Crystal; Space group; Method; Remark; ΔHf [eV per atom]
CdMg2SeTe2; C222; vdW-DF; -; -0.82
NbV2B6; P6/mmm; hybrid DFT (HSE06); doubtful: it includes the strain energy of another functional's geometry; -0.77
Mo3Ru2Cu3; Amm2; DFT (PBEsol); -; 0.26
Al4BAs3P2; R3m; DFT (PBEsol); -; -0.29
IrSbS; Pca21; PET-OMAD-S (machine-learned potential); -; -0.53
LaSc3InN5; Imm2; DFT (r2SCAN); -; -1.48
ordered Ba0.25Ca0.75S; Cmmm; r2SCAN+rVV10; -; -2.47
TiNiGe; P-6m2; SevenNet-0 (machine-learned potential); -; -0.64
Mg2Hg3Zn3S8; P3m1; r2SCAN+D3(BJ); doubtful: it includes the strain energy of another functional's geometry; -0.88
Cu3Ag; P-6m2; PET-MAD-S 1.6 (machine-learned potential); -; 0.12
Sc4InC2S; P-6m2; DFT (r2SCAN); -; -1.16
Au3BiTe4; C2/m; DFT (r2SCAN); -; -0.09